PBE+D3(BJ) run on Ca2PbSnF8 (P4mm) finished: formation enthalpy = -3.00 eV/atom